Simulation summary

## 4H-SZn, -0.8% [0001] uniaxial strain
DFT-r2SCAN results
κ_l,avg (300 K): 31.50 W/m·K
lattice thermal conductivity κ_⊥ (normal to c) at 300 K: 31.81 W/m·K
c-axis component of the lattice thermal conductivity tensor at 300 K: 30.87 W/m·K
isotopically pure lattice thermal conductivity κ_pure at 300 K, averaged over x, y and z: 34.82 W/m·K
observed: unstrained SZn (cubic, F-43m): thermal conductivity 26.6 W/(m K) (single crystal, 298 K); unstrained SZn (wurtzite, P63mc): thermal conductivity 27 W/(m K) (in the basal plane); unstrained SZn (zincblende, F-43m): thermal conductivity 0.26 W/(cm K) (300 K)

## VNb2C2 (R-3m)
MACE-MPA-0 (machine-learned potential) results
remark: without LO-TO splitting
highest optical phonon frequency at Γ: 643 1/cm

## Ti5NbC3 (P31m)
PET-OMAD-S (machine-learned potential) results
minimum optical phonon frequency ω_min at the Γ point (imaginary modes negative): 215.4 1/cm

## calcium palladium copper phosphide Ca₂PdCuP₂ (P6̄m2, hexagonal)
DFT-r2SCAN results
elastic stiffness constant C33: 111.5 GPa
elastic stiffness constant C44: 37.17 GPa
Voigt-Reuss-Hill Poisson ratio ν_VRH: 0.286
aggregate compressional wave velocity V_P: 5.569 km/s
transverse sound velocity v_t of the polycrystalline aggregate: 3.049 km/s
Debye temperature Θ_D from the average sound velocity: 378.1 K

## VCo intermetallic (Cmmm, orthorhombic)
SevenNet-l3i5 (machine-learned potential) results
remark: doubtful: it relaxed to a cell whose proportions differ from the given one's by over 8%; without LO-TO splitting
highest optical phonon frequency at Γ: 424 1/cm

## GeSiTi₂Zr₂ (P4mm, tetragonal), +2% (001) biaxial strain
OFR2 results
DOS near E_F (about ±0.2 eV): 0.866 states/eV per atom
strain energy: 11.12 meV/atom
mean biaxial stress (tension positive): 4.944 GPa

## Au₇Sn intermetallic (Fm3̄m, cubic)
DFT-HSE06 results
atomic volume: 18.2 Å^3/atom

## GeSc₂Se (C2/m, monoclinic)
DFT-HSE06 results
DOS near E_F (about ±0.4 eV): 0.141 states/eV per atom

## spinel GeMg₂O₄, +3.6% axial strain along [001] at fixed cross-section
DFT-r2SCAN results
average nearest-neighbor distance ⟨d_NN⟩: 1.877 Å
smallest first-neighbour distance of magnesium: 2.069 Å
maximum first-shell bond length around magnesium: 2.129 Å

## wurtzite-kesterite Cu₂S₄SiZn, +1.2% (100) biaxial strain
DFT-r2SCAN results
static relative permittivity: 8.9

## TaW₃Ni₂ intermetallic (Fmm2, orthorhombic)
DFT-PBEsol results
DOS near E_F (about ±0.4 eV): 0.876 states/eV per atom
Hill shear modulus: 140.6 GPa
E_VRH: 363.4 GPa
largest normal-mode wavenumber at the simulation cell's Brillouin-zone center: 360.7 1/cm
ΔE_mix vs. I4/mcm W₂Ni and I4/mcm Ta₂Ni: -9.876 meV/atom
Voigt-Reuss-Hill Poisson ratio ν_VRH: 0.292

## Al₄S₅Se (P1, triclinic)
SOGGA results
atomic volume: 21.6 Å^3/atom

## Ge₃Si₂Sn (I4̄m2, tetragonal)
PET-OMat-S (machine-learned potential) results
atomic volume: 24.4 Å^3/atom

## TiNbAl intermetallic (P6₃/mmc, hexagonal)
r²SCAN+SOC results
atomic volume: 16.7 Å^3/atom

## WCuAl intermetallic (Fmmm, orthorhombic)
HSEsol results
atomic volume: 14.0 Å^3/atom

## MnNi₃Ga₂ intermetallic (P3̄m1, trigonal), -0.75% (0001) biaxial strain
DFT-PBEsol results
atomic volume: 11.6 Å^3/atom

## MgSc2Rh (P4mm), at 6 GPa
CHGNet 0.3.0 (machine-learned potential) results
minimum optical phonon frequency ω_min at the Γ point (imaginary modes negative): 102.3 1/cm

## hafnium nickel germanide Hf₆NiGe₂ (P6̄2m, hexagonal), -0.5% [0001] uniaxial strain
DFT-r2SCAN results
minimum optical phonon frequency ω_min at the Γ point (imaginary modes negative): 97.53 1/cm

## sodium bismuth tin oxide NaBiSn₂O₆ (Imm2, orthorhombic)
DFT-PBEsol results
remark: without LO-TO splitting
highest optical phonon frequency at Γ: 704 1/cm

## spinel In₂MgSe₄
PET-OMAD-S (machine-learned potential) results
E_f: -0.70 eV/atom

## CdInPTe (R3m, rhombohedral)
PBE0 results
theoretical energy gap: 0.98 eV

## CaCl₂I₂Rb₂ (I4/mmm, tetragonal), +1% (001) biaxial strain
DFT (LDA) results
strain energy: 1.270 meV/atom
mean biaxial stress (tension positive): 0.567 GPa

## V₅Au intermetallic (Cmmm, orthorhombic)
SevenNet-0 (machine-learned potential) results
remark: without LO-TO splitting
highest optical phonon frequency at Γ: 257 1/cm

## NbWCuAl3 (R3m)
DFT (LDA) results
E_f: -0.28 eV/atom

## Al₃AsNP (P3m1, trigonal)
MACE-MPA-0 (machine-learned potential) results
atomic volume: 17.7 Å^3/atom

## barium aluminum vanadium oxide Ba₂AlVO₆ (Fm3̄m, cubic)
DFT (LDA) results
remark: doubtful: it includes the strain energy of another functional's geometry
E_f: -3.11 eV/atom

## Pd2AuIn (P4/mmm)
DFT-r2SCAN results
lattice parameter a: 4.144 Å
length of lattice vector c: 3.886 Å
density: 13.05 g/cc
average nearest-neighbor distance ⟨d_NN⟩: 2.841 Å

## delafossite CuGaO2 (R-3m)
DFT-r2SCAN results
remark: doubtful
c-axis component of the lattice thermal conductivity tensor at 300 K: 48.28 W/m·K

## rhombohedral Bi₂Se₃ (R3̄m, rhombohedral), +2.4% axial strain along [112̄0] at fixed cross-section
sX-LDA results
theoretical energy gap: 0.61 eV
observed: unstrained Bi2Se3 (R-3m): band gap 0.3 eV (298 K)

## LaRhGa3 (I4mm)
DFT-HSE06 results
atomic volume: 19.9 Å^3/atom

## Li₂S₂SeSi (Cc, monoclinic)
LC-ωPBE results
transverse sound velocity v_t of the polycrystalline aggregate: 2.706 km/s
Debye temperature Θ_D from the average sound velocity: 330.3 K

## Cu2HgSnTe4 (I-42m), +2.25% shear strain between [110] and [001]
r²SCAN+D3(BJ) results
strain energy: 1.303 meV/atom
shearing stress: 0.628 GPa